{"compound": "a free-standing (001) film of 6 cation layers cut from monoclinic (P21/c) HfO2", "system": "with 1 HF taken up on each face per 26 Å² cell", "method": "one-shot HSE06 on r2SCAN+rVV10 orbitals and geometries", "remark": "not checked against measurements; sensitive to the arrangement of H; the k-mesh can miss a band edge", "EA (bulk band edge, mean of both faces) [eV]": 2.85}
{"compound": "free-standing Hf0.5Zr0.5O2 slab (parent phase: polar orthorhombic Pca21, orientation: (101), cation layers: 8)", "system": "polar axis c, Hf and Zr in alternate planes, with 2 × (F⁻ added on the positive face and O replaced by F on the negative face) per 37 Å² cell", "method": "r2SCAN+rVV10", "remark": "not checked against measurements; it may have no barrier to the lower form; only metastable; the k-mesh can miss a band edge", "E_vac − E_CBM(bulk) at the positive polar face [eV]": 1.65, "EA (bulk band edge, negative polar face) [eV]": 2.79}
{"compound": "free-standing ZrO2 slab (parent phase: monoclinic P21/c, orientation: (-111), cation layers: 5)", "system": "bare", "method": "one-shot HSE06 on r2SCAN+rVV10 orbitals and geometries", "remark": "not checked against measurements; the k-mesh can miss a band edge", "EA (bulk band edge, mean of both faces) [eV]": 2.58}